Relaxed structures from a DFT study of the reaction MoH2Cp2* + O* → MoH2(Cp)* + cyclo[CH(O)CHCHCHCH]* on Mo(321) precovered with 10.8 O per nm²

They can include metastable forms and reference structures, such as a clean host or a free molecule. Learned potentials proposed many of the starting structures, and made any amorphous part.

A slab (Mo99O18), relaxed in rev-vdW-DF2 with the first 45 atoms held:
117
Lattice="13.6343 0 0 -5.9991 12.2436 0 0 0 27.5" pbc="T T F"
Mo 0 0 6
Mo 2.363 1.36 6
Mo 4.727 2.721 6
Mo 7.09 4.081 6
Mo 9.453 5.442 6
Mo -1.818 6.802 6
Mo 0.545 8.162 6
Mo 2.909 9.523 6
Mo 5.272 10.883 6
Mo 9.271 0.291 6.841
Mo 11.635 1.652 6.841
Mo 0.364 3.012 6.841
Mo 2.727 4.373 6.841
Mo 5.09 5.733 6.841
Mo 7.453 7.093 6.841
Mo -3.818 8.454 6.841
Mo -1.454 9.814 6.841
Mo 0.909 11.175 6.841
Mo 4.908 0.583 7.683
Mo 7.272 1.943 7.683
Mo 9.635 3.304 7.683
Mo -1.636 4.664 7.683
Mo 0.727 6.025 7.683
Mo 3.09 7.385 7.683
Mo 5.454 8.745 7.683
Mo 7.817 10.106 7.683
Mo -3.454 11.466 7.683
Mo 0.545 0.875 8.525
Mo 2.909 2.235 8.525
Mo 5.272 3.595 8.525
Mo 7.635 4.956 8.525
Mo 9.998 6.316 8.525
Mo -1.272 7.677 8.525
Mo 1.091 9.037 8.525
Mo 3.454 10.397 8.525
Mo 5.817 11.758 8.525
Mo 9.817 1.166 9.366
Mo 12.18 2.526 9.366
Mo 0.909 3.887 9.366
Mo 3.272 5.247 9.366
Mo 5.636 6.608 9.366
Mo 7.999 7.968 9.366
Mo -3.272 9.328 9.366
Mo -0.909 10.689 9.366
Mo 1.454 12.049 9.366
Mo 3.079 0.096 10.219
Mo 5.433 1.449 10.212
Mo 7.813 2.803 10.197
Mo 10.181 4.173 10.193
Mo -1.096 5.56 10.164
Mo 1.284 6.916 10.194
Mo 3.646 8.278 10.215
Mo 6.01 9.639 10.189
Mo -5.271 10.985 10.219
Mo 12.4 0.407 11.049
Mo 1.098 1.74 11.045
Mo 8.183 5.815 11.042
Mo 3.465 3.121 11.068
Mo 5.821 4.46 11.074
Mo -3.099 7.199 11.053
Mo -0.732 8.587 11.059
Mo 1.632 9.942 11.078
Mo 4.021 11.301 11.073
Mo 7.963 0.678 11.931
Mo 10.36 2.055 11.933
Mo -0.919 3.436 11.889
Mo 1.423 4.765 11.873
Mo 3.792 6.094 11.946
Mo 6.184 7.448 11.915
Mo 8.506 8.81 11.906
Mo -0.407 11.574 11.94
Mo -2.781 10.185 11.951
Mo 8.415 3.696 12.736
Mo 10.763 5.145 12.684
Mo -0.477 6.517 12.695
Mo 1.862 7.859 12.736
Mo 4.291 9.17 12.705
Mo 3.582 0.944 12.803
Mo 6.04 2.327 12.756
Mo 6.556 10.502 12.771
Mo -4.733 11.846 12.756
Mo 1.546 2.626 13.431
Mo 4.55 12.195 13.47
Mo 12.844 1.259 13.552
Mo 6.249 5.245 13.621
Mo 8.616 6.62 13.615
Mo -2.681 8.044 13.593
Mo -0.308 9.485 13.625
Mo 2.137 10.81 13.632
Mo 3.798 3.886 13.68
O 7.098 3.32 14.245
O 9.506 4.666 14.241
O -1.719 6.005 14.241
O 0.49 7.604 14.186
O 3.031 8.742 14.247
O 4.676 1.986 14.251
Mo -0.583 4.259 14.299
Mo 6.577 8.177 14.288
Mo 1.728 5.473 14.393
Mo 4.072 6.889 14.395
Mo 5.83 0.101 14.536
Mo 8.259 1.418 14.53
Mo 10.603 2.929 14.573
Mo 8.833 9.549 14.567
Mo -2.509 10.932 14.643
O 4.802 5.112 15.007
O 7.194 6.413 15.039
O 9.558 7.764 15.038
O -1.722 9.159 15.038
O 0.706 10.6 15.036
O 3.23 11.965 14.96
O -1.175 2.482 15.136
O 2.668 6.367 15.714
O 6.929 1.045 15.829
O -4.166 10.687 15.849
O 9.455 2.434 15.87
O -1.645 12.03 15.855
